DFT results

one N2 molecule on free-standing monolayer h-BN with a divacancy, chemisorbed | r2SCAN+rVV10 (remark: bonds of the sheet break open; one such state, which may not be the lowest) | calculated gap between the filled and empty levels at Γ (in a periodic sheet of 70 atoms): 3.90 eV
one Ne atom on free-standing monolayer 1H-WS2 with a vacancy of one W and three of its S neighbours (cut from the upper face), in its physisorption well on the way out below | HSE06-D3(BJ) on r2SCAN+rVV10 geometries (remark: the defect has reconstructed, with an atom moved to another site) | calculated gap between the filled and empty levels at Γ (in a periodic sheet of 77 atoms): 1.39 eV
one Cl atom on defective freestanding ML 1H-WSe2 (single Se vacancy in the top plane), at the transition state for passing through | r2SCAN+rVV10 (remark: bonds of the sheet break open) | calculated gap between the filled and empty levels at Γ (in a periodic sheet of 80 atoms): 0.50 eV
free-standing pristine monolayer 1H-MoTe2, in a periodic sheet of 63 atoms | HSE06-D3(BJ) on r2SCAN+rVV10 geometries | calculated gap between the filled and empty levels at Γ: 1.52 eV
single Cl atom on freestanding 1L h-BN with one V_N defect, the relaxed defect's two sides differ, and one is called the upper, where it lands from below | HSE06-D3(BJ) on r2SCAN+rVV10 geometries | calculated gap between the filled and empty levels at Γ (in a periodic sheet of 71 atoms): 5.02 eV